DFT results

* RhInBi in F-43m, #216, (1 1 0) facet, film 16.0 angstroms in thickness: r²SCAN density of states within about 0.2 eV of the Fermi energy 0.464 states/eV per atom
* In2AlAs3 in P21, #4: HSE calculated widest band gap in the vicinity of the Fermi level 1.134 eV, calculated occupied-unoccupied gap 1.134 eV
* Cs2GeSe4 in P-1: HSE calculated widest band gap in the vicinity of the Fermi level 2.636 eV, calculated occupied-unoccupied gap 2.636 eV
* GdCuCd in P31m, #157, Zn incorporated on the Cu sublattice (6-fold site), 1 in every 9 substituted: r²SCAN density of states within about 0.4 eV of the Fermi energy 0.644 states/eV per atom, spin polarization ratio near the Fermi energy 7.11 %, largest local spin magnetic moment μ_spin 7.285 Bohr magnetons
* BiAs3Se6 in P21/m, #11, (1 0 0) facet, film 21.9 angstroms in thickness: HSE (remark: doubtful: it includes the strain energy of another functional's geometry) surface energy σ 0.16 J/m²
* BaCoSi2 in Pmmn, (100) surface, 3.9 Å film: vdW-DF3-opt1 (remark: doubtful: it includes the strain energy of another functional's geometry) surface energy σ 1.25 J/m²
* CdHg6SeTeS5 in Cm: r²SCAN bulk modulus B0 53 GPa
* NbWPd2Si2 in P21/m, #11, (0 1 0) facet, film 3.7 angstroms in thickness: HSE calculated VBM–CBM gap 0.00 eV
* ordered In0.625Ga0.375Te0.25Se0.75 in P1, #1, Cd incorporated on the In sublattice (site 1 of 5), 1 in every 10 substituted: r²SCAN+rVV10 (remark: doubtful: it includes the strain energy of another functional's geometry) substitution energy E_sub 0.86 eV
* SrPdAuSi2 in I-4m2, In substituting for Si, 1 in 10: GGA-PBEsol substitution energy E_sub 0.30 eV
* Zn3Se2Te in I-4m2, (100) surface, 6.1 Å film: HSE average nearest-neighbor distance ⟨dNN⟩ 2.459 Å, separation of the film's two opposite outermost atomic planes 4.669 Å, minimum nearest-neighbour distance 2.418 Å
* CsAlSe2 in Ama2, #40: PET-MAD-S 1.6+D3(BJ) (machine-learned potential) bulk modulus B0 15 GPa
* Ba2PtAs2 in C2/m, #12: GGA-PBEsol average volume per atom 27.9 A^3/atom
* GaAlS3 in Pnma, #62: GW (G0W0 from PBE) calculated widest band gap in the vicinity of the Fermi level 4.069 eV, calculated occupied-unoccupied gap 4.069 eV
* KH3Cu2P2O8F2 in C2/m, #12, neutral missing O atom (site 2 of 3), 36-site supercell: HISS calculated occupied-unoccupied gap 3.679 eV, total magnetic moment per cell 4 Bohr magnetons, largest local spin magnetic moment μ_spin 0.827 Bohr magnetons
* PNO in I212121, neutral N vacancy, 48-atom cell, from the pure elements: GGA-PBEsol formation energy E_f 2.96 eV
* SrNi2Si2 in I4/mmm, neutral Si-on-Ni antisite, 25-atom cell, from the pure elements: r²SCAN formation energy E_f 0.69 eV
* delafossite LaCuO2 in R-3m: HSE median energy of optical transitions 8.288 eV
* YAsSe in Pnma, #62, (0 1 0) facet, film 7.7 angstroms in thickness: HSE12s (remark: doubtful: it includes the strain energy of another functional's geometry) surface energy σ 0.89 J/m²
* Cd7Se6Te in R3m, #160, Cu incorporated on the Cd sublattice (site 5 of 7), 1 in every 21 substituted: GGA-PBEsol (remark: doubtful: it includes the strain energy of another functional's geometry) substitution energy E_sub 1.59 eV
* V4C2PS in P-6m2, N substituting for C, 1 in 8: optB88-vdW density of states within about 0.4 eV of the Fermi energy 0.665 states/eV per atom
* Sr3Pd4Sb4 in Immm, #71, neutral Pd self-interstitial, 33-atom supercell, referenced to the pure elements: GGA-PBEsol formation energy E_f 0.01 eV
* VTaO4 in P2/c, neutral Ta interstitial, 24-atom cell: r²SCAN+D3(BJ)-ATM (remark: doubtful) calculated widest band gap in the vicinity of the Fermi level 0.310 eV, calculated occupied-unoccupied gap 0.310 eV
* uranium nitride chloride in P4/nmm, #129, (1 0 0) facet, film 7.6 angstroms in thickness: GGA-PBEsol (remark: doubtful) density of states within about 0.2 eV of the Fermi energy 1.821 states/eV per atom, spin polarization ratio near the Fermi energy 99.97 %